DFT results

According to PET-OMAD-S (machine-learned potential), 6H-carborundum (space group No. 186) (initially P63mc) has an energy relative to the R3m structure of -0.97 meV/atom.